First-principles data

CaLaCuTe3 (space group P21/m)
functional: r2SCAN+rVV10
m_e*: 0.46 mₑ